DFT results

Formula	Space group	Case	Theory	Remark	Result
Fr2NaLiSe2	P-4m2	+3% uniaxial strain along [100]	r2SCAN meta-GGA	-	onset of strong absorption (10 per μm) 3.516 eV; reflectance at 589 nm 14.62 %; refractive index at 589 nm 2.238; extinction coefficient at 589 nm 0.000; refractive index at 193 nm 1.590; extinction coefficient at 193 nm 1.269
ordered WFe$_3$Si$_{0.5}$Ge$_{1.5}$	I4mm	-2.4% equibiaxial strain in (001)	MVS	-	density of states within about 0.4 eV of the Fermi level 0.660 states/eV per atom
Sn4SSeTe2	P4/mmm	-	r2SCAN meta-GGA	-	volume 29.3 Å³/atom
ordered GeSe$_{0.75}$Te$_{0.25}$	Pm	-0.8% uniaxial deformation along [010]	optPBE-vdW	doubtful	electron effective mass 0.31 m_e
Al$_4$CoFe$_3$	P4/mmm	at p = 8 GPa	PBEsol+DMFT	-	largest lasting moment of a d shell in the paramagnet 0.525 μB; largest instantaneous moment of a d shell 1.682 μB; mass enhancement of the quasiparticles 1.630
PbTl$_2$HgBr$_4$	C2/m	-1.5% equibiaxial strain in (100)	HSE06 hybrid DFT	-	theoretical smallest direct gap 2.901 eV
In$_4$N$_3$P	Cm	+1.6% equibiaxial strain in (001)	GGA-PBEsol	-	energy relative to the unstrained cell 4.307 meV/atom; mean in-plane stress, positive in tension 2.648 GPa
Ba2Ir2Al7Cd	P2/m	-	MACE-MPA-0 (machine-learned potential)	-	volume 22.5 Å³/atom
MnLi$_2$Cl$_4$	I$\bar{4}$2m	+1.6% equibiaxial strain in (001)	r2SCAN meta-GGA	-	theoretical band gap 4.56 eV
antiperovskite Cu4N	Pm-3m	-	MACE-MPA-0 (machine-learned potential)	-	longitudinal speed of sound in a polycrystal 5.130 km/s; transverse speed of sound in a polycrystal 2.435 km/s; elastic Debye temperature 361.8 K
CoAuNa$_2$O$_4$	Pm	-1% equibiaxial strain in (100)	r2SCAN meta-GGA	-	magnetic moment 0.00 μB/atom
NiPt$_2$Ta	Pmmn	-	MACE-MPA-0 (machine-learned potential)	-	formation energy -0.67 eV/atom